Calculations on an orthorhombic Ti3TaW4(100) slab [No. 35] (d_slab = 4.7 Å) with DFT-PBEsol yield a density of states within about 0.2 eV of the Fermi energy of 1.185 states/eV per atom.
With DFT-r2SCAN, we obtain for a (100) surface slab of BaPt2Zn4 (about 8 Å thick, orientation given in the ordered crystal's axes, with gallium in place of the outermost zinc) a density of states within about 0.2 eV of the Fermi energy of 0.328 states/eV per atom.
With r2SCAN+rVV10, we obtain for the (10-10) surface of Ta2Fe3Ga [P63/mmc] (12.5 Å film) a density of states within about 0.2 eV of the Fermi energy of 0.785 states/eV per atom, a DOS spin polarization near EF of 33.43 % and a maximum spin magnetic moment on a single atom of 3.002 μ_B.
Calculations on a cubic TiMnIrZn(110) slab [No. 216] (d_slab = 4.2 Å) with DFT (LDA) (remark: doubtful) yield a density of states within about 0.2 eV of the Fermi energy of 0.988 states/eV per atom, a DOS spin polarization near EF of -44.45 % and a maximum spin magnetic moment on a single atom of 3.236 μ_B.
Calculations on a sheet of TiBi [P4/nmm] (1 layer) with r2SCAN+D3(BJ) yield a density of states within about 0.2 eV of the Fermi energy of 0.694 states/eV per atom.
With DFT-r2SCAN, we obtain for a cubic CrMnRuSb(110) slab [No. 216] (d_slab = 8.6 Å) a density of states within about 0.2 eV of the Fermi energy of 0.387 states/eV per atom, a DOS spin polarization near EF of 84.76 % and a maximum spin magnetic moment on a single atom of 3.957 μ_B.
Calculations on the (100) surface of Fe3PtNi2 [Cmmm] (5.4 Å film) with DFT (LDA) yield a density of states within about 0.2 eV of the Fermi energy of 1.026 states/eV per atom, a DOS spin polarization near EF of -54.57 % and a maximum spin magnetic moment on a single atom of 3.079 μ_B.
With DFT-PBEsol, we obtain for a (001) surface slab of Ir2O2F3 (about 11 Å thick, orientation given in the ordered crystal's axes, with bromine in place of the outermost fluorine) (remark: doubtful: the cells may be in different spin or electronic states, so their differences needn't come from the stated change) a density of states within about 0.2 eV of the Fermi energy of 0.474 states/eV per atom.
With SG4, we obtain for a tetragonal Rh5AgIn4(101) slab [No. 123] (d_slab = 12.5 Å) a density of states within about 0.2 eV of the Fermi energy of 0.574 states/eV per atom.
With r2SCAN+rVV10, we obtain for the (100) surface of Zr4NiGa [I422] (13.3 Å film) a density of states within about 0.2 eV of the Fermi energy of 1.145 states/eV per atom.
Calculations on a monoclinic Co7Pt3(100) slab [No. 12] (d_slab = 12.8 Å) with DFT-r2SCAN yield a density of states within about 0.2 eV of the Fermi energy of 0.823 states/eV per atom, a DOS spin polarization near EF of -69.44 % and a maximum spin magnetic moment on a single atom of 2.172 μ_B.
Calculations on a tetragonal Sc5GeTe4(100) slab [No. 87] (d_slab = 13.7 Å) with r2SCAN+D3(BJ)-ATM+SOC yield a density of states within about 0.2 eV of the Fermi energy of 0.674 states/eV per atom.
With vdW-DF2, we obtain for an orthorhombic CaPdIn2(001) slab [No. 63] (d_slab = 3.9 Å) a density of states within about 0.2 eV of the Fermi energy of 1.281 states/eV per atom.
Calculations on a trigonal PtAg(0001) slab [No. 164] (d_slab = 9.5 Å) with r2SCAN+SOC yield a density of states within about 0.2 eV of the Fermi energy of 0.665 states/eV per atom.
Calculations on orthorhombic YGe [No. 62] with DFT-PBEsol yield a density of states within about 0.2 eV of the Fermi energy of 0.461 states/eV per atom.
With DFT-r2SCAN, we obtain for tetragonal NbRh [No. 123] a density of states within about 0.2 eV of the Fermi energy of 0.783 states/eV per atom and a mean magnitude of the group velocity on the Fermi surface of 6.374 10⁵ m/s.